La6Ge2RuS14 in P3, #143 by r2SCAN -> largest longitudinal e 0.37 C/m², largest longitudinal d 10.9 pC/N, largest shear d 14.9 pC/N, size of hydrostatic d 2.6 pC/N, largest longitudinal g 62.1 mV m/N, largest thickness coupling k2 0.9 %
ZnCr2F12 in P-1, #2 by r2SCAN+U+rVV10 -> highest phonon frequency 794 cm-1, highest longitudinal phonon frequency at gamma 794 cm-1, mean phonon frequency 324 cm-1, Debye temperature of the mean phonon frequency 622 K, widest phonon gap 52 cm-1, zero point energy 60.3 meV/atom
SrMn2P2 in I4/mmm, #139 by r2SCAN -> rms displacement at 298 K (Sr, c) 0.117 Å, rms displacement at 298 K (Sr, perpendicular to c) 0.112 Å, rms displacement at 298 K (Mn, c) 0.108 Å, rms displacement at 298 K (Mn, perpendicular to c) 0.084 Å, rms displacement at 298 K (P, c) 0.097 Å, rms displacement at 298 K (P, perpendicular to c) 0.091 Å
ZnAl2O4 spinel in Fd-3m, electrons by PBEsol on HSE06 bands -> highest phonon energy 103 meV